Simulation summary

Crystal & Functional & Remark & Result \\
\hline
amorphous 66GeO$_{2}$-21.6ZrO$_{2}$-9.3ZnO-3.1Bi$_{2}$O$_{3}$ (mol%) & r2SCAN+rVV10 & a learned potential made the glass & ρ 4.706 g cm⁻³; E 68.8 GPa; average number of nearest neighbors per cation 4.81; average distance between bonded atoms 1.938 Å; formation energy per atom -2.11 eV atom⁻¹ \\
amorphous Ni56B24Si20 & r²SCAN & a learned potential made the glass & ρ 6.915 g cm⁻³; mean coordination number (MCN) 10.9; average distance between bonded atoms 2.354 Å; formation energy per atom -0.236 eV atom⁻¹ \\
a-Si$_{0.66}$Al$_{0.34}$O$_{1.544}$N$_{0.191}$ & r2SCAN+rVV10 & a learned potential made the glass & ρ 2.557 g cm⁻³; E 96.4 GPa; average number of nearest neighbors per cation 4.07; average distance between bonded atoms 1.694 Å; formation energy per atom -2.76 eV atom⁻¹ \\
amorphous 52.9HfO$_{2}$-26.5Sc$_{2}$O$_{3}$-20.6Al$_{2}$O$_{3}$ (mol%) & r2SCAN+rVV10 & a learned potential made the glass & ρ 6.033 g cm⁻³; E 147 GPa; average number of nearest neighbors per cation 5.68; average distance between bonded atoms 2.036 Å; formation energy per atom -3.62 eV atom⁻¹ \\
amorphous Fe$_{73}$B$_{19}$W$_{8}$ alloy & r²SCAN & a learned potential made the glass & ρ 8.696 g cm⁻³; mean coordination number (MCN) 12.2; average distance between bonded atoms 2.505 Å; formation energy per atom 0.0876 eV atom⁻¹ \\
amorphous Zr40Si30Y30 oxide & r2SCAN+rVV10 & a learned potential made the glass & ρ 4.521 g cm⁻³; E 102 GPa; average number of nearest neighbors per cation 5.72; average distance between bonded atoms 2.089 Å; formation energy per atom -3.51 eV atom⁻¹ \\
amorphous 49.4CaO-23.5Al$_{2}$O$_{3}$-27.2SiO$_{2}$ (mol%) & r2SCAN+rVV10 & a learned potential made the glass & ρ 2.873 g cm⁻³; E 83.4 GPa; average number of nearest neighbors per cation 4.88; average distance between bonded atoms 2.052 Å; formation energy per atom -3.25 eV atom⁻¹ \\
amorphous Ge23In6Se71 & r2SCAN+rVV10 & a learned potential made the glass & ρ 4.345 g cm⁻³; E 15.5 GPa; mean coordination number (MCN) 2.67; average distance between bonded atoms 2.430 Å; formation energy per atom -0.214 eV atom⁻¹ \\
a-ZrO$_{1.769}$N$_{0.154}$ & r2SCAN+rVV10 & a learned potential made the glass & ρ 5.432 g cm⁻³; E 129 GPa; average number of nearest neighbors per cation 6.32; average distance between bonded atoms 2.130 Å; formation energy per atom -3.45 eV atom⁻¹ \\
amorphous 76.5ZnO-14.8In$_{2}$O$_{3}$-8.6Ga$_{2}$O$_{3}$ (mol%) & r2SCAN+rVV10 & a learned potential made the glass & ρ 5.937 g cm⁻³; E 96.4 GPa; average number of nearest neighbors per cation 4.53; average distance between bonded atoms 2.025 Å; formation energy per atom -1.67 eV atom⁻¹ \\
amorphous In50Sn26Si15Al9 oxide & r2SCAN+rVV10 & a learned potential made the glass & ρ 5.862 g cm⁻³; E 115 GPa; average number of nearest neighbors per cation 5.30; average distance between bonded atoms 2.042 Å; formation energy per atom -2.09 eV atom⁻¹ \\
a-Sb$_{29}$Ge$_{6}$Te$_{45}$Se$_{20}$ & r2SCAN+rVV10 & a learned potential made the glass & ρ 5.556 g cm⁻³; E 18.8 GPa; mean coordination number (MCN) 2.58; average distance between bonded atoms 2.763 Å; formation energy per atom -0.0463 eV atom⁻¹ \\